Simulation summary

crystal  system  functional  remark  ¹⁷O C_Q [MHz]
amorphous InGaZnO₄ (a-InGaZnO₄)  O atom (bonded to 2 In and 2 Zn; 3.18 Å from the defect) at an O vacancy (charge +2; the missing O was bonded to 1 Ga and 3 Zn; nearest metals Zn at 2.1 Å, Zn at 2.1 Å, Ga at 2.1 Å, Zn at 2.3 Å and Ga at 3.1 Å)  LAK on r²SCAN geometries  such values missed their lab check; a learned potential made the glass  -1.16